DFT results

formula  symmetry  functional  remark  magnetic moment [μB per atom]
LiCu2P  P-3m1  DFT-LDA  -  0.0
NaZr6Al6C9Sb2  P-3m1  r2SCAN+rVV10  -  0.0
Y4Al3Cr3F30  R-3  r2SCAN meta-GGA  the magnetic order is undecided  0.1
CaFe4(AsO4)2(SO4)4  P-1  r2SCAN+rVV10  -  0.0
Y2Be3N4  Fmmm  r2SCAN meta-GGA  -  0.0
Cu15V9O32  C2/m  r2SCAN meta-GGA  -  0.1
Bi8Se  P-3m1  r2SCAN+rVV10  -  0.0
K2B4C5N3  Amm2  r2SCAN+rVV10  -  0.0
Cd2Hf3S8  P4332  r2SCAN+rVV10  -  0.0
thallium nickelate  Pnma  r2SCAN meta-GGA  -  0.2
Cu16ZnGa6ZrB8S32  P-4  r2SCANh  -  0.0
YIrO5  C2/c  r2SCAN meta-GGA  -  0.0
LiCu4O8  C2/m  r2SCAN meta-GGA  -  0.0
TaNi2Ru  Ama2  r2SCAN meta-GGA  -  0.0
LiAg2GaF6  P21/c  r2SCAN meta-GGA  -  0.0
K3Ba2La3Pt4Zn4C12  P3m1  r2SCAN+rVV10  -  0.0
KY4Th3As6Te2  P2/m  r2SCAN meta-GGA  -  0.0
Ba8SnO6  Cmcm  r2SCAN meta-GGA  -  0.0
NH4C4H4(CH2O2N)  P-1  r2SCAN+rVV10  -  0.0
Ac4Si2PO8Cl  P21/m  r2SCAN+rVV10  -  0.0
Hf2TiNbC4  P2/m  r2SCAN meta-GGA  -  0.0
MgRhSn2  P21/c  r2SCAN meta-GGA  -  0.0
TaAsO4  Pca21  r2SCAN meta-GGA  -  0.0
Hf5Ru8In5  Cmmm  r2SCAN meta-GGA  -  0.0
Rb2Cd2AsI3  P-4m2  r2SCAN+rVV10  -  0.0
Cs2PdS  Cmcm  HSE06 hybrid DFT  -  0.0
Zr7W16SbO64  R3  r2SCAN meta-GGA  -  0.0
Sr3Ni4  P31m  r2SCAN+rVV10  the magnetic order is undecided  0.1
Ag15Al16Se24S8Br  P1  r2SCANh  -  0.0
RbIn3As2Te2  I-4m2  r2SCAN+rVV10  -  0.0
Hf3NiAu2Al2Sn  Imm2  DFT (PBEsol)  -  0.0
Mo4CrGe3  I4/mcm  r2SCAN meta-GGA  -  0.0